{"formula": "Hf3Pt2NiAl3", "sg": "P-62m, No. 189", "case": "(10-10) face, 6.1 Å film", "xc": "DFT-LDA", "computed band gap [eV]": 0.00}
{"formula": "TiIrSi", "sg": "Pnma, No. 62", "case": "Au_Ir center, 1 in 8", "xc": "vdW-DF-cx", "remark": "doubtful: it includes the strain energy of another functional's geometry", "substitution energy [eV]": 1.44}
{"formula": "PdWP2", "sg": "P63/mmc", "xc": "TM", "density of states within about 0.4 eV of the Fermi level [states/eV per atom]": 0.288}
{"formula": "cubic Laves phase NbCr2", "case": "In_Cr center, 1 in 16", "xc": "r2SCAN+rVV10", "remark": "doubtful: it includes the strain energy of another functional's geometry", "substitution energy [eV]": 0.74}
{"formula": "WVO4", "sg": "I4_1md, No. 109", "case": "N_O center (next to 2 V and 1 W), 4.17% N", "xc": "r²SCAN", "lattice constant a [Å]": 6.661, "lattice constant c [Å]": 5.633, "mean distance from the doped site to its 3 nearest neighbours [Å]": 1.878, "change in volume per atom [%]": 0.170}
{"formula": "tavorite-type VPO4F", "case": "Ti_V center, 1 in 4", "xc": "GGA-PBEsol", "net spin moment of the cell [μB]": 3, "largest spin moment on one atom [μB]": 0.836}
{"formula": "WPd3Cu2", "sg": "P4/mmm", "case": "(110) surface, 3.9 Å film", "xc": "MACE-MPA-0 (machine-learned potential)", "surface energy [J/m2]": 1.66}
{"formula": "Ti3TaAl2C2", "sg": "P3m1, No. 156", "case": "Ag_Ti center (site 2 of 3), 1 in 12", "xc": "r²SCAN", "lattice constant a [Å]": 3.057, "lattice constant c [Å]": 13.85, "mean distance from the doped site to its 3 nearest neighbours [Å]": 2.443, "change in volume per atom [%]": 0.629}
{"formula": "Ag7Cu", "sg": "P4/mmm, No. 123", "case": "(110) face, 6.1 Å film", "xc": "GGA-PBEsol", "work function [eV]": 4.39}
{"formula": "Ba2Ag2Zn4GaPb", "sg": "C2, No. 5", "xc": "MS1", "density of states within about 0.4 eV of the Fermi level [states/eV per atom]": 0.487}
{"formula": "ZrIn2Al", "sg": "I4/mmm", "case": "Ga substituting for Al, 1 in 9", "xc": "TM", "remark": "doubtful: it includes the strain energy of another functional's geometry", "substitution energy [eV]": -0.30}
{"formula": "RuPdAs", "sg": "F-43m", "case": "(110) surface, 8.1 Å film", "xc": "r²SCAN", "work function [eV]": 4.66}
{"formula": "Sc3RuAl3Sn2", "sg": "P-62m, No. 189", "case": "Lu_Sc center, 1 in 9", "xc": "r²SCAN", "density of states within about 0.4 eV of the Fermi level [states/eV per atom]": 0.284}
{"formula": "Fe2P2O7", "sg": "P2_1/c, No. 14", "case": "(010) face, 4.9 Å film", "xc": "CHGNet 0.3.0 (machine-learned potential)", "surface energy [J/m2]": 0.35}
{"formula": "LiNbO3-type LiTaO3", "expt.": "band gap 4.7 eV", "xc": "HSE", "computed widest gap near the Fermi level [eV]": 5.413, "computed gap between filled and empty levels [eV]": 5.413}
{"formula": "YNiSiN", "sg": "P4/nmm, No. 129", "xc": "MACE-MPA-0 (machine-learned potential)", "elastic constant C44 [GPa]": 72.49, "Poisson's ratio (Hill average)": 0.281, "longitudinal speed of sound in a polycrystal [km/s]": 5.736, "transverse speed of sound in a polycrystal [km/s]": 3.163, "elastic Debye temperature [K]": 437.9}